DFT-HSE06 gives CaRuB (space group P4/nmm, #129) (remark: doubtful) an elastic constant C11 of 183.8 GPa, an elastic constant C12 of 43.22 GPa and a Poisson's ratio (Hill average) of 0.217.
MACE-MPA-0 (machine-learned potential) predicts that RbVN2 (space group I-42d, #122) (remark: doubtful: the cell is unstable against strain in DFT) has an elastic constant C11 of 112.0 GPa, an elastic constant C12 of 24.67 GPa, an elastic constant C13 of 50.55 GPa, an elastic constant C33 of 75.93 GPa and an elastic constant C44 of -5.24 GPa.
DFT-PBEsol gives Sc5IrPt4 (space group P4/mmm, #123) (remark: doubtful: the cell is unstable against strain in DFT) an elastic constant C11 of 153.6 GPa, an elastic constant C12 of 187.7 GPa, an elastic constant C13 of 134.5 GPa, an elastic constant C33 of 201.5 GPa and an elastic constant C44 of 63.22 GPa.
EAM (force field) predicts that NiAgCu2Al6 (space group P3m1) has an elastic constant C11 of 81.93 GPa, an elastic constant C12 of 95.38 GPa, an elastic constant C13 of 63.12 GPa, an elastic constant C33 of 118.3 GPa and an elastic constant C44 of 8.47 GPa.
SevenNet-0 (machine-learned potential) gives Zn4PS2Cl (space group I4/mmm, #139) an elastic constant C11 of -374.9 GPa, an elastic constant C12 of 571.7 GPa, an elastic constant C13 of 36.47 GPa, an elastic constant C33 of 58.77 GPa, an elastic constant C44 of 26.58 GPa and a highest zone-centre vibration of the computed cell of 300.2 cm⁻¹.
DFT-PBEsol gives NaAlPo2 (space group I4/mcm, #140) an elastic constant C11 of 26.11 GPa, an elastic constant C12 of 26.45 GPa, an elastic constant C13 of 12.26 GPa, an elastic constant C33 of 68.11 GPa and an elastic constant C44 of 12.12 GPa.
SevenNet-l3i5 (machine-learned potential) predicts that Au8Sb (space group I4/mmm) has an elastic constant C11 of 115.2 GPa, an elastic constant C12 of 118.3 GPa, an elastic constant C13 of 113.2 GPa, an elastic constant C33 of 128.9 GPa and an elastic constant C44 of 0.95 GPa.
PET-OMat-S (machine-learned potential) predicts that CoSn8 (space group P-62m, #189) has an elastic constant C11 of 36.04 GPa, an elastic constant C12 of 39.97 GPa, an elastic constant C13 of 36.83 GPa, an elastic constant C33 of 64.80 GPa and an elastic constant C44 of 14.86 GPa.
EAM (force field) gives Ta3Cu2Al3 (space group P3m1) an elastic constant C11 of 53.97 GPa, an elastic constant C12 of 122.5 GPa, an elastic constant C13 of 36.10 GPa, an elastic constant C33 of 130.4 GPa and an elastic constant C44 of -22.53 GPa.
SevenNet-0 (machine-learned potential) gives LaPdZnGa2 (space group I-4m2) an elastic constant C11 of 106.1 GPa, an elastic constant C12 of 64.98 GPa, an elastic constant C13 of 78.81 GPa, an elastic constant C33 of 98.20 GPa and an elastic constant C44 of -17.64 GPa.
PET-OMat-S (machine-learned potential) gives Pb2SnSTe2 (space group P3m1, #156) an elastic constant C11 of 47.25 GPa, an elastic constant C12 of 32.99 GPa, an elastic constant C13 of 21.90 GPa, an elastic constant C33 of 35.76 GPa and an elastic constant C44 of -9.01 GPa.
DFT-PBEsol gives NiAsO4 (space group I41md, #109) (remark: doubtful: the cell is unstable against strain in DFT) an elastic constant C11 of 366.2 GPa, an elastic constant C12 of -7.88 GPa, an elastic constant C13 of 171.7 GPa, an elastic constant C33 of 494.8 GPa and an elastic constant C44 of 119.7 GPa.
SevenNet-0 (machine-learned potential) predicts that Co3Si (space group I4/mmm, #139) has an elastic constant C11 of 362.6 GPa, an elastic constant C12 of 62.78 GPa, an elastic constant C13 of 214.9 GPa, an elastic constant C33 of 211.8 GPa and an elastic constant C44 of 144.5 GPa.
PET-OMat-S (machine-learned potential) gives NaFeO6I (space group P312, #149) an elastic constant C11 of 111.3 GPa, an elastic constant C12 of 113.6 GPa, an elastic constant C13 of 20.21 GPa, an elastic constant C33 of 52.49 GPa and an elastic constant C44 of 9.22 GPa.
EAM (force field) predicts that MgPtPdAl (space group F-43m, #216) has an elastic constant C11 of 108.0 GPa, an elastic constant C12 of 122.7 GPa and an elastic constant C44 of 56.88 GPa.
PET-MAD-S 1.6 (machine-learned potential) gives GeGa2Te4 (space group I-4, #82) (remark: doubtful: the cell is unstable against strain in DFT) an elastic constant C11 of 36.19 GPa, an elastic constant C12 of 18.03 GPa, an elastic constant C13 of 22.09 GPa, an elastic constant C33 of 31.11 GPa and an elastic constant C44 of 5.41 GPa.
PET-OMat-S (machine-learned potential) gives BaMoF6 (space group R-3m, #166) (remark: doubtful: the cell is unstable against strain in DFT) an elastic constant C11 of 65.32 GPa, an elastic constant C12 of 43.68 GPa, an elastic constant C13 of 24.87 GPa, an elastic constant C33 of 91.65 GPa and an elastic constant C44 of 2.36 GPa.
PET-OMAD-S (machine-learned potential) gives HgSnBi2 (space group Fm-3m, #225) an elastic constant C11 of 43.79 GPa, an elastic constant C12 of 61.56 GPa and an elastic constant C44 of 9.97 GPa.